Calculated properties

r²SCAN-L gives Nb8Ti (space group I4/mmm) a DOS near E<sub>F</sub> (about ±0.2 eV) of 1.586 states/eV per atom.

DFT (PBEsol) predicts that the Mg-Rh-Pt compound Mg<sub>2</sub>Rh<sub>3</sub>Pt (space group R-3m) (external pressure of 2.5 GPa) has a DOS near E<sub>F</sub> (about ±0.2 eV) of 0.654 states/eV per atom.